Calculated properties

With GGA-PBE, we obtain for a sheet of SnGeO4 (+0.8% uniaxial strain along a shortest lattice vector) an ionization potential of 8.32 eV. With MACE-MPA-0+D3(BJ) (machine-learned potential), we obtain for indium gallium phosphide (InGa₅P₆) in Cm a volume of 21.2 Å³ per atom. Calculations on GaAl3P2As2 in Pm (+1% biaxial strain in the (001) plane) with GGA-PBE yield a lowest optical phonon at the zone centre (negative if imaginary) of 87.95 cm⁻¹, a mean electronic relative permittivity of 9.691 and a long-wavelength refractive index (mean over directions) of 3.113. With GGA-PBE, we obtain for gallium aluminum nitride (GaAl₂N₃) in P6₃mc (remark: doubtful: it includes the strain energy of another functional's geometry) an energy relative to the P3m1 order with 33% unlike pairs of 0.070 meV/atom. With GGA-PBE, we obtain for PtPdSi2 in P21/m (-0.5% uniaxial strain along [100]) a theoretical band gap of 0.00 eV. With GGA-PBEsol, we obtain for aluminum indium nitride (AlInN₂) in Pm (Pm order with 44% unlike pairs) a formation energy of -0.47 eV per atom. With MACE-MPA-0 (machine-learned potential), we obtain for NaH₂N in I4̄ a formation energy of -0.46 eV per atom. Experiment gives NaH2N (Fddd) a formation enthalpy of -123.8 kJ/mol (298.15 K). Calculations on W₄GeSi₇ in Amm2 (at 4 GPa) with r²SCAN yield a lattice constant a of 9.072 Å, a lattice constant b of 4.534 Å, a lattice constant c of 7.812 Å, a density of 10.38 g/cm³, a mean distance to the nearest neighbour of 2.583 Å and a shortest distance from Si to its first shell of neighbours of 2.571 Å.